First-principles data

TaO(BO3) (Pmn21) / r2SCAN meta-GGA / ρ 6.92 g/cc / formation energy with respect to competing phases 225 meV atom⁻¹ / cohesive energy (E_coh) 6.96 eV/atom; vs experiment: TaO(BO3) (behierite, I41/amd): density = 7.86 g/cm³
half-Heusler MgPdSb / r²SCAN+rVV10 / ρ 6.80 g/cc / formation energy with respect to competing phases -48 meV atom⁻¹ / cohesive energy (E_coh) 3.67 eV/atom / Fermi-level density of states 0.40 per eV per atom
NaCuNb2S4 (P2/m) / r2SCAN meta-GGA / atomic volume 17.1 Å3/atom
Na2CdSn (P6_3/mmc, #194) / r2SCAN meta-GGA / formation enthalpy -0.28 eV/atom
CsBiHg2Br6 (Pc, #7) / HSE06 hybrid DFT / calculated Eg^dir 3.01 eV
YInF6 (Imma, #74) / GGA-PBE / magnetization M 0.00 Bohr magnetons per atom
LiGa2S2Br (P3m1, #156) / r2SCAN meta-GGA / calculated minimum vertical gap of the isolated monolayer minus its band gap 0.00 eV / monolayer ionization potential 6.21 eV / work function difference ΔΦ between the two faces of a free-standing layer 2.97 eV / calculated Eg(monolayer) − Eg(bulk) -0.93 eV / net magnetic moment per unit area of a freestanding monolayer 0 μB per nm²
LuTaO4 (lutetium tantalate) (Pnna, #52) / DD-r²SCANH with spin-orbit coupling / calculated band gap 6.78 eV